Simulation summary

Compound; Symmetry; Case; Theory; Remark; Result
Ba2CuN2; I4/mmm; -; PBEsol; -; cell volume per atom 21 Å³ per atom
ClPrTe; P4/nmm; (100)-oriented surface, 6.6 Å thin film; PET-OMat-S (machine-learned potential); -; surface energy per unit area 0.3 J/m2
Cu3Ag6Pd3Sn4; Cm; -; BLYP; doubtful: it includes the strain energy of another functional's geometry; E_f 0.1 eV/atom
AuC2CuV4; P-6m2; Pt_Cu, 1/4 substitution; r2SCAN; -; density of electronic states g(E) within roughly 0.4 eV on either side of the Fermi level 0.611 states/eV per atom
chalcopyrite CdSnAs2; I-42d; Bi substituting for Cd, 1 in 8; r2SCAN; -; "lattice constant a 6.217 Å; c-axis length 12.09 Å; average nearest-neighbor distance at the 4-coordinate dopant site 2.862 Å; volume change per atom 2.653 %"
CoO6Sr2Tc; I4/m; (100)-oriented surface, 5.5 Å thin film; HISS; not the ground state; largest local magnetic moment (spin contribution) 2.523 μB
O8Si2SnZn2; C2/m; -; DD-RSH-CAM; -; "theoretical largest energy gap near the Fermi level 5.678 eV; theoretical HOMO-LUMO gap 5.678 eV"
RbKNaSb; F-43m; neutral K vacancy, 32-atom cell; EV93; doubtful; cell spin magnetic moment 0.938 μB
hexagonal zinc telluride; P63mc; Cr_Zn, 1/18 substitution; PBEsol+DMFT; -; "largest long-lived d-shell local moment in the paramagnetic state 4.291 μB; maximum equal-time d-shell moment 4.374 μB"
IrV8; I4/mmm; (110)-oriented surface, 6.3 Å thin film; HSE06; -; theoretical E_g 0.0 eV
TaMoS2Se2; P3m1; I substituting for Se (site 1 of 4), 1 in 12; vdW-DF-cx; doubtful: it includes the strain energy of another functional's geometry; energy of substitution 0.6 eV
BiNb9S17; R3m; -; rVV10; -; density of electronic states g(E) within roughly 0.4 eV on either side of the Fermi level 0.504 states/eV per atom